Simulation summary

formula	symmetry	case	method	result
trigonal magnesium yttrium aluminum germanide (MgYAlGe2)	#156	-	HSE06	lowest optical phonon at the zone centre (negative if imaginary) 114.6 cm⁻¹
Mg3Zr2	R-3m	+2% biaxial strain in the (0001) plane	EAM (force field)	lowest optical phonon at the zone centre (negative if imaginary) 62.47 cm⁻¹
ZrRh3	Pm-3m	on the lattice of TiRh3	HSE06	lowest optical phonon at the zone centre (negative if imaginary) 195.8 cm⁻¹
orthorhombic Ge7C	#38	+1.6% biaxial strain in the (001) plane	PET-MAD-S 1.6 (machine-learned potential)	lowest optical phonon at the zone centre (negative if imaginary) 64.69 cm⁻¹
rhombohedral sodium gold fluoride (NaAuF6)	#148	-	PBEsol	lowest optical phonon at the zone centre (negative if imaginary) -57.73 cm⁻¹; mean electronic relative permittivity 2.708; long-wavelength refractive index (mean over directions) 1.646; birefringence (extraordinary less ordinary index) 0.090
monoclinic strontium lead telluride (SrPb5Te6)	#12	on the lattice of SrCa5Te6	r2SCAN	lowest optical phonon at the zone centre (negative if imaginary) 37.08 cm⁻¹
tetragonal intermetallic Pd2PtAg	#123	-	N12	lowest optical phonon at the zone centre (negative if imaginary) 102.0 cm⁻¹
hexagonal intermetallic Ta4Al3	#191	-	PET-MAD-S 1.6 (machine-learned potential)	lowest optical phonon at the zone centre (negative if imaginary) 90.79 cm⁻¹